Simulation summary

formula	case	method	remark	result
fragmentation of surface-bound Mo(HI)(NH)I into surface-bound Mo(NH)I and HI on the (001) face of beta-Mo₂N terminated by molybdenum and nitrogen	-	RPBE//rev-vdW-DF2	this method puts whole depositions too far uphill; the program warned about an electronic state	reaction energy relative to isolated adsorbed species, without coadsorbate interactions -0.13 eV
dimerized Ge(100)-(2×1) with one terminal Ge-H bond per dimer atom	etch step (*Ge)2(*GeH)GeH + Br(g) → (*Ge)2(*GeH)Ge• + HBr(g) (Br• taking H), 1.28 nm² cell	HSE06-D3(BJ)//r²SCAN+rVV10	not checked against measurements; the path is probably at a poor site; without the halogen atom's spin-orbit coupling	energy of the separated products relative to the separated reactants -0.82 eV; adsorbed product complex energy with respect to the isolated reactants -1.16 eV
CH₃OH* + F* → CH₃O* + HF* over Ir(211) at an F precoverage of 12.8 per nm²	1.09 nm² cell	r²SCAN+rVV10//rev-vdW-DF2	not checked against measurements; the layer rearranges into a higher form than its reference, and a lower one may exist; an adsorbed state may be short-lived	reaction energy relative to isolated adsorbed species, without coadsorbate interactions -0.38 eV
non-crystalline Si₂N₂O	reaction Si-O + CH3OH → Si-OCH3 + H-O of one molecule with one Si-O bond, at one 1.63 Å bond picked for a low transition state and for a low product, with the attacked Si bonded to 3 O and 1 N, and the leaving O to 2 Si at an angle of 120° to the bond	rev-vdW-DF2 on r²SCAN+rVV10 geometries	the same calculation in r2SCAN+rVV10 missed its lab check on reaction energies; a learned potential made the glass; the attacked bond doesn't fully break	reaction energy relative to the gas-phase molecule and the pristine glass (negative = exothermic) -0.48 eV
hydrogen loss from adsorbed CH₃OH (CH₃OH* → CH₂OH* + H*) on the Ru(0001) slab carrying 1.9 preadsorbed C5H4Me groups per nm²	1.59 nm² cell	rev-vdW-DF2	not checked against measurements	reaction energy relative to isolated adsorbed species, without coadsorbate interactions -0.38 eV
dissociation of adsorbed CH₃OH into adsorbed CH₃ and OH on the (110) surface of tetragonal MoSi₂, Mo/Si-terminated	-	RPBE//rev-vdW-DF2	not checked against measurements	reaction energy relative to isolated adsorbed species, without coadsorbate interactions -0.52 eV
reaction Pt(CH₃)₂(CO)₂* + O* → Pt(CH₂)(CH₃)(CO)₂* + OH* on the Pt(111) surface	-	RPBE//rev-vdW-DF2	this method puts whole depositions too far uphill; a bond is so stretched that an adsorbate may be little more than its pieces; a ligand is bound by another atom than usual	reaction energy relative to isolated adsorbed species, without coadsorbate interactions -0.16 eV
Al(CH₃)₃* → Al(CH₃)₂* + CH₃* over CoAl(110) terminated by Al and Co, CH₃ precoverage 6.6 nm⁻²	0.91 nm² cell	rev-vdW-DF2	this method puts whole depositions too far uphill; the layer rearranges into a higher form than its reference, and a lower one may exist; an adsorbed state may be short-lived	reaction energy relative to isolated adsorbed species, without coadsorbate interactions 0.07 eV
hydroxylated wurtzite ZnO(0001), with 5.6 bridging OH per nm²	reaction O-H* + BCl3 → O-BCl2* + HCl (first ligand exchange), 1.08 nm² cell	r²SCAN+rVV10	not checked against measurements; other bonds change too; the polar slab has an unscreened field	energy of the separated products relative to the separated reactants -1.47 eV; reaction energy ΔE from non-interacting reactants to adsorbed products, desorption not included -2.00 eV; gaseous product desorption energy 0.53 eV
otherwise H-covered diamond(111) surface	reaction SiH3* → SiH2* + H* (decomposition of an adsorbed fragment; the group's H moves to a surface C atom that is two bonds from its site) at two neighbouring top atoms (C-SiH3 and bare C), 0.88 nm² cell	RPBE//r²SCAN+rVV10	not checked against measurements	reaction energy -0.40 eV
GaN(0001), with OH on three in four of the top Ga atoms and H2O on the rest	reaction O-H* + AlMe3 → O-AlMe2* + CH4 (first ligand exchange), 1.05 nm² cell	HSE06-D3(BJ)//r²SCAN+rVV10	not checked against measurements; the polar slab has an unscreened field	overall reaction energy, from separated reactants to separated products -2.85 eV; reaction energy at the most stable site found, from separated reactants to separated products -2.97 eV; product-complex energy relative to the separated reactants (products adsorbed, not yet desorbed) -3.03 eV; product desorption energy 0.18 eV
reaction Al(CH3CH(CH2)CH3)3Cl* + ZrCl3* → Al(CH3CH(CH2)CH3)2Cl* + Zr(CH3CH(CH2)CH3)Cl3* on Al-terminated D023-ZrAl3(110)	-	r²SCAN+rVV10//rev-vdW-DF2	this method puts whole depositions too far uphill	reaction energy relative to isolated adsorbed species, without coadsorbate interactions -1.12 eV
amorphous LaAlO3	reaction Al-O + CH3OH → Al-OCH3 + H-O of one molecule with one Al-O bond, at one 1.81 Å bond picked as typical, with the attacked Al bonded to 4 O, and the leaving O to 2 Al and 2 La at angles of 94°, 97° and 158° to the bond	r²SCAN on r²SCAN+rVV10 geometries	the same calculation in r2SCAN+rVV10 missed its lab check on reaction energies; a learned potential made the glass; other bonds change too; the search is unsure in glasses with a metal; the attacked bond doesn't fully break	reaction energy relative to the gas-phase molecule and the pristine glass (negative = exothermic) 2.33 eV
the reaction CHCCHO* → CHCCH* + O* on Rh(100)	-	r²SCAN+rVV10//rev-vdW-DF2	not checked against measurements	reaction energy relative to isolated adsorbed species, without coadsorbate interactions 0.14 eV
breakdown of HfH(NH) already adsorbed on Hf/N-terminated HfN(100) into HfH* and NH*	-	RPBE//rev-vdW-DF2	this method puts whole depositions too far uphill	reaction energy relative to isolated adsorbed species, without coadsorbate interactions 2.02 eV
dissociation of Ni(CH₃N(CH₃)CH₂CHN(CH₃)CH₃)* into Ni* and CH₃N(CH₃)CH₂CHN(CH₃)CH₃* on Al-terminated NiAl(100)	-	r²SCAN+rVV10//rev-vdW-DF2	this method puts whole depositions too far uphill	reaction energy relative to isolated adsorbed species, without coadsorbate interactions 0.12 eV
HCO* scission to CO* + H* on Si-terminated ZrSi₂ (021) (axis convention c < a < b)	-	optB88-vdW//rev-vdW-DF2	not checked against measurements	reaction energy relative to isolated adsorbed species, without coadsorbate interactions -0.10 eV
reaction Al(CH3)(Cp)* → Al(CH3)* + (Cp)* on Al/Cu-terminated η2-CuAl(001) (axes b < c < a)	-	optB88-vdW//rev-vdW-DF2	this method puts whole depositions too far uphill	reaction energy relative to isolated adsorbed species, without coadsorbate interactions -0.32 eV
α-cristobalite SiO2(101) with 4.9 single silanols per nm²	reaction O-SiH2I* + OH → O-SiHI* + H2O (hydrogen abstraction by a radical; following O-H* + SiH2I2 → O-SiH2I* + HI; the grafted Si is bonded to one O of the surface), 1.63 nm² cell	HSE06-D3(BJ)//r²SCAN+rVV10 with a CCSD(T) cluster correction	not checked against measurements	energy of the separated products relative to the separated reactants -1.23 eV; reaction energy ΔE from non-interacting reactants to adsorbed products, desorption not included -1.74 eV; gaseous product desorption energy 0.50 eV
O loss from cyclo[CCH(O)CHCHCH]* to the surface, giving cyclo[CCHCHCHCH]* + O*, on Cu(111)	-	RPBE//rev-vdW-DF2	not checked against measurements	reaction energy relative to isolated adsorbed species, without coadsorbate interactions 0.08 eV
clean GaP(110) surface	reaction As (adatom) + P (top layer) → As (top layer) + P (adatom) (an adatom's exchange into the top layer), 1.25 nm² cell	RPBE//r²SCAN+rVV10	not checked against measurements	reaction energy 0.33 eV
non-crystalline SrTiO₃	reaction Sr-O + HF → Sr-F + H-O of one molecule with one Sr-O bond, at one 2.59 Å bond picked as typical, with the attacked Sr bonded to 7 O, and the leaving O to 1 Ti and 3 Sr at angles of 106°, 110° and 118° to the bond	r²SCAN+rVV10	this method missed its lab check on reaction energies; a learned potential made the glass; other bonds change too; the search is unsure in glasses with a metal; the molecule falls apart with no barrier; the attacked bond doesn't fully break	reaction energy relative to the gas-phase molecule and the pristine glass (negative = exothermic) -0.89 eV
reaction Si₂H₆* → SiH₃SiH₂* + H* on Si-terminated CoSi₂(111) precovered with 2.7 (Cp) per nm²	1.49 nm² cell	rev-vdW-DF2	not checked against measurements; the layer rearranges into a higher form than its reference, and a lower one may exist; the search may have missed a lower arrangement of the layer	reaction energy relative to isolated adsorbed species, without coadsorbate interactions -0.57 eV
reaction AlH(CH3)2* → Al(CH3)2* + H* on Al-terminated RuAl(100) precovered with 1.9 tmm per nm²	1.07 nm² cell, tmm: trimethylenemethane	optB88-vdW//rev-vdW-DF2	this method puts whole depositions too far uphill	reaction energy relative to isolated adsorbed species, without coadsorbate interactions 0.73 eV
the reaction COOH* → CO2* + H* on Si-terminated HfSi(210) (axes b < c < a)	-	rev-vdW-DF2	not checked against measurements	reaction energy relative to isolated adsorbed species, without coadsorbate interactions -0.70 eV
β-Si₃N₄(0001) with surface group densities of 6.0 nm⁻² for NH₂ and 6.0 nm⁻² for NH	etch step (*N)2(*NH)Ti(NH2) + HCl(g) → (*N)2(*NH)TiCl + NH3(g) (HCl replacing NH2; Ti in place of the reacting Si atom), 1.50 nm² cell	HSE06-D3(BJ)//r²SCAN+rVV10	not checked against measurements	energy of the separated products relative to the separated reactants -1.35 eV; adsorbed product complex energy with respect to the isolated reactants -1.49 eV; desorption energy of the gas-phase product 0.15 eV
Ni(CH₃N(CH₃)CH₂CHN(CH₃)CH₃)Cl₂* → NiCl₂* + CH₃N(CH₃)CH₂CHN(CH₃)CH₃* on Ni(111)	-	r²SCAN+rVV10//rev-vdW-DF2	this method puts whole depositions too far uphill	reaction energy relative to isolated adsorbed species, without coadsorbate interactions 0.18 eV
the reaction Ti(N(CH3)2)4* + H* → Ti(N(CH3)2)3* + HN(CH3)2* on Si/Ti-terminated C54-TiSi2(131) (axes a < b < c)	-	RPBE//rev-vdW-DF2	this method puts whole depositions too far uphill	reaction energy relative to isolated adsorbed species, without coadsorbate interactions -2.37 eV
Si₀.₅Ge₀.₅(100)-(2×1), with one H on each dimer atom	etch step H(g) → H (on its neighbour Ge), with the surface's Ge-Ge parted (the first reaction of H• near the Si-Ge back bond of (*Ge)(*Si)SiH2; once the site has reacted with 1 H2), near the site: one Ge atom starts bonded to Si at 2.39, Ge at 2.43, Ge at 2.44, Ge at 2.45 Å, 1.22 nm² cell	r²SCAN+rVV10	not checked against measurements; one random arrangement of the alloy	reaction energy relative to the separated reactants -0.89 eV
bare TiN(100) facet	reaction WCl5 → WCl4* + Cl* (dissociative adsorption), 1.16 nm² cell	RPBE//r²SCAN+rVV10	not checked against measurements	reaction energy from separated reactants to product -3.17 eV
the reaction IrCl(CO)* → IrCl* + CO* on Al/Ir-terminated IrAl(110) precovered with 4.9 I per nm²	1.02 nm² cell	optB88-vdW//rev-vdW-DF2	this method puts whole depositions too far uphill	reaction energy relative to isolated adsorbed species, without coadsorbate interactions -0.29 eV
Si(100)-(2×1), with one H on each dimer atom	etch step (*Si)2(*SiH)Si• + Br2(g) → (*Si)2(*SiH)SiBr + Br(g) (the dangling bond taking Br from Br2), 1.18 nm² cell	HSE06-D3(BJ)//r²SCAN+rVV10 with a CCSD(T) cluster correction	not checked against measurements; without the halogen atom's spin-orbit coupling	energy of the separated products relative to the separated reactants -1.65 eV